r2SCAN+U run on Sr2Mn(PO4)(P2O7) (P2_1/c) finished: formation energy per atom = -2.85 eV/atom